| crystal | space group | case | functional | avg. 1NN radial relaxation around the defect (+ outward, − inward) [Å] | largest displacement magnitude among host-lattice atoms [Å] |
|---|---|---|---|---|---|
| PdCu2Se4 | Imma | neutral Cu-on-Se antisite (next to 2 Cu and 2 Pd), 28-atom cell | r²SCAN | 0.078 | 0.345 |
| Rh6 V1 Zr1 | P4/mmm | neutral Rh_V, 32-atom cell | r²SCAN | 0.013 | 0.020 |